Computed values

When Ge2SbAsTe5 (P3m1) (+0.5% biaxial strain in the (0001) plane) is calculated with rev-vdW-DF2, the strain perpendicular to the (0001) plane is -0.480 %.
When NiSi$_{2}$Ti (#123) (-1.5% biaxial strain in the (110) plane) is calculated with GGA-PBEsol, the near-Fermi-level density of states (DOS, window half-width ≈ 0.2 eV) is 0.460 states/eV per atom, the mean magnitude of the group velocity on the Fermi surface is 4.152 10⁵ m/s, the strain energy per atom is 5.977 meV/atom and the average in-plane stress (tensile positive) is -5.052 GPa.
We ran PBE+D3(BJ) on MoS$_{2}$Te$_{2}$Ti (#187) (-0.75% biaxial strain in the (0001) plane) and found that its net magnetization is 0.0 μB/atom.
We ran GW (G0W0@PBE) on Li5TaO5 (C2/m) and found that its calculated minimum vertical band gap is 5.936 eV.